First-principles data

compound & symmetry & case & functional & remark & result \\
\hline
La$_{2}$AsBi & #166 & (11$\bar{2}$0) surface plane, 8.9 Å thick film & BEEF-vdW & - & conduction band minimum below the vacuum level 3.6 eV \\
Li2TlMnBr6 & P-1 & (100) surface, 5.2 Å film & GGA-PBEsol & - & largest atomic spin magnetic moment 3.677 μ_B \\
L12 NbRu3 & Pm-3m & Ir substituting for Ru, 1 in 24 & PET-OMat-S (machine-learned potential) & - & substitutional energy -0.8 eV \\
Ca$_{2}$SnO$_{4}$ & #55 & Pb on the Ca site, 1-in-8 replacement & TM & doubtful: it includes the strain energy of another functional's geometry & substitutional energy 4.5 eV \\
Sn4Ge10SiC & P1 & - & r²SCAN & - & enthalpy of formation 0.2 eV per atom \\
YInSe$_{3}$ & #148 & neutral vacant In site, calculated in a cell of 30 atoms & GGA-PBEsol & doubtful: the moment doesn't fit the electron count, so bands are partly filled on this k-mesh & M$_{tot}$ per cell 1.875 μ_B; largest atomic spin magnetic moment 0.213 μ_B \\
HfZrCu$_{6}$ & #25 & neutral vacant Cu site (site 3 of 4), 32-atom cell, chemical potentials of the pure elements & PET-OMat-S (machine-learned potential) & - & energy of formation 1.0 eV \\
Au$_{4}$In$_{2}$Sb & #11 & neutral vacant Au site (10-fold site), 28-atom cell, chemical potentials of the pure elements & TM & doubtful: it includes the strain energy of another functional's geometry & energy of formation 0.9 eV \\